Computed values

When MgHf₃S₆ (C2/m) is calculated with r2SCAN+rVV10, the enthalpy of formation is -1.75 eV/atom. We ran DFT (r2SCAN) on LiNiGa₂ (Fm3̄m) and found that its enthalpy of formation is -0.38 eV/atom. We ran r2SCAN+D4 on Hg₃S₂O₇ (C2) and found that its enthalpy of formation is -1.02 eV/atom. When Sc2Mg12N3 (R-3m) is calculated with DFT (PBEsol), the enthalpy of formation is -0.58 eV/atom. We ran DFT (r2SCAN) on CuAlSi₂As₄ (I4̄2m) and found that its enthalpy of formation is -0.21 eV/atom. We ran DFT (r2SCAN) on Gd₂Mn₂Ni₅Cu₃ (Cmcm) and found that its enthalpy of formation is -0.26 eV/atom. We ran DFT (r2SCAN) on Eu₂Ag₆Zn₃In₈ (R3̄m) and found that its enthalpy of formation is -0.22 eV/atom. When LaNdO₂(O₂) (Cm) is calculated with DFT (r2SCAN), the enthalpy of formation is -3.11 eV/atom. When CsTlTi4V6O24 (R-3) is calculated with hybrid DFT (HSE06), the enthalpy of formation is -2.63 eV/atom. We ran DFT (r2SCAN) on CaPr₂Ni₂ (P6̄m2) and found that its enthalpy of formation is -0.18 eV/atom. We ran DFT (r2SCAN) on Na₂Gd₃VW₄O₂₀ (I4̄) and found that its enthalpy of formation is -2.81 eV/atom. When ZnBeSi2N4 (I-4) is calculated with r2SCANh, the enthalpy of formation is -1.15 eV/atom. We ran r2SCAN+rVV10 on LiLuMg₁₈Se₁₆S₄ (P4/mmm) and found that its enthalpy of formation is -1.55 eV/atom. When Ti₆Ge₂N₉ (R3̄m) is calculated with DFT (r2SCAN), the enthalpy of formation is -1.40 eV/atom. We ran r2SCAN+rVV10 on Pb3Sn (P4/mmm) and found that its enthalpy of formation is 0.05 eV/atom. When Sn₈Si₄TeSe₅S₁₀ (P1) is calculated with r2SCAN+rVV10, the enthalpy of formation is -0.55 eV/atom. As measured, NiP2 (C2/c) has a formation enthalpy of -40 kcal/mol (298 K). We ran DFT (r2SCAN) on NiP2 (Pnnm) and found that its enthalpy of formation is -0.43 eV/atom. When Ga₄Hf₄N₄S₃ (P3̄m1) is calculated with r2SCAN+rVV10, the enthalpy of formation is -1.36 eV/atom. When NiCuSi₄ (P4/mmm) is calculated with DFT (PBEsol), the enthalpy of formation is -0.15 eV/atom. In the lab, MgMoO4 (C2/m) shows a formation enthalpy of -335.5 kcal/mol, or -2.425 eV/atom (298 K). We ran r2SCAN+U on MgMoO4 (P21/m) and found that its enthalpy of formation is -2.39 eV/atom. When Fe₃Zn (Fm3̄m) is calculated with DFT (r2SCAN), the enthalpy of formation is 0.05 eV/atom. We ran r2SCAN+rVV10 on Y₃ZrO₆ (R3̄) and found that its enthalpy of formation is -3.73 eV/atom. When Sc₄Se₅S (C2/m) is calculated with hybrid DFT (HSE06), the enthalpy of formation is -1.88 eV/atom. When YAl3O6 (Cmcm) is calculated with DFT (r2SCAN), the enthalpy of formation is -3.40 eV/atom. When K₂MgH₂F₂ (I4/mmm) is calculated with DFT (r2SCAN), the enthalpy of formation is -1.86 eV/atom. Measurements on Al2O3 (phase not stated) find a formation enthalpy of -1676 kJ/mol (298.15 K). When post-perovskite Al₂O₃ is calculated with r2SCAN0, the enthalpy of formation is -3.09 eV/atom. We ran hybrid DFT (HSE06) on TiSn₅O₁₂ (Pc) and found that its enthalpy of formation is -1.92 eV/atom. We ran r2SCAN+rVV10 on PbGe₂Te₃ (P3m1) and found that its enthalpy of formation is -0.16 eV/atom. When Rb₄Pd₂PoSe₂S (Pmm2) is calculated with vdW-DF3-opt2, the enthalpy of formation is -0.84 eV/atom. We ran DFT (r2SCAN) on Rb₇Hf₂Re₃O₁₂(BO₃)₄ (P1̄) (treated as non-magnetic) and found that its enthalpy of formation is -2.44 eV/atom. When ZrTcGe (P6̄2m) is calculated with DFT (PBEsol), the enthalpy of formation is -0.77 eV/atom. Experiment gives WO2 (P21/c) a formation enthalpy of -134 kcal/mol. When WO₂ (P6₃/mmc) is calculated with r2SCAN+rVV10, the enthalpy of formation is -2.09 eV/atom.